Calculated properties

Within DFT (PBEsol), BaAlSi [P-6m2, hexagonal] is found to have a lowest optical-branch frequency at the BZ center (negative for an imaginary mode) of 114.5 cm^-1.

PdSe [P6<sub>3</sub>/mmc, hexagonal] was studied in WC, where its lowest optical-branch frequency at the BZ center (negative for an imaginary mode) equals 86.16 cm^-1.

Within DFT (PBE), L10 TiGa (+1.2% uniaxial strain along [001]) is found to have a lowest optical-branch frequency at the BZ center (negative for an imaginary mode) of 186.1 cm^-1.

Within MACE-MPA-0 (machine-learned potential), Cd<sub>2</sub>SnSe<sub>2</sub>Te [I4/mmm, tetragonal] is found to have a lowest optical-branch frequency at the BZ center (negative for an imaginary mode) of -38.17 cm^-1.

Within DFT (PBEsol), YGaN2 [P3m1] (-2.4% biaxial strain in the (0001) plane) is found to have a lowest optical-branch frequency at the BZ center (negative for an imaginary mode) of 109.1 cm^-1 and a mean high-frequency relative permittivity of 7.187.

Ga<sub>2</sub>AlP<sub>2</sub>N [P3m1, trigonal] was studied in PET-OMat-S (machine-learned potential), where its lowest optical-branch frequency at the BZ center (negative for an imaginary mode) equals 73.26 cm^-1.

Within PET-OMat-S (machine-learned potential), 4H-Ge [P63/mmc] (+1.2% biaxial strain in the (0001) plane) is found to have a lowest optical-branch frequency at the BZ center (negative for an imaginary mode) of 47.12 cm^-1.

MgZn<sub>2</sub>O<sub>3</sub> [P-3m1, trigonal] (at 12 GPa) was studied in DFT (PBE), where its lowest optical-branch frequency at the BZ center (negative for an imaginary mode) equals 132.6 cm^-1 and its mean high-frequency relative permittivity equals 4.326.

In3GaAl2Sb6 [P-4m2] was studied in DFT (r2SCAN), where its lowest optical-branch frequency at the BZ center (negative for an imaginary mode) equals 34.43 cm^-1.

Within PET-MAD-S 1.6 (machine-learned potential), GeSi<sub>3</sub>O<sub>8</sub> [Cmmm, orthorhombic] is found to have a lowest optical-branch frequency at the BZ center (negative for an imaginary mode) of 217.6 cm^-1.

NbTi<sub>3</sub>Si<sub>3</sub>Ge [Pm, monoclinic] was studied in DFT (PBEsol), where its lowest optical-branch frequency at the BZ center (negative for an imaginary mode) equals 53.83 cm^-1.

cubic BaTiO<sub>3</sub> [Pm-3m, cubic] (+2% biaxial strain in the (001) plane, other dimensions held) was studied in PET-OMat-S (machine-learned potential), where its lowest optical-branch frequency at the BZ center (negative for an imaginary mode) equals -326.5 cm^-1.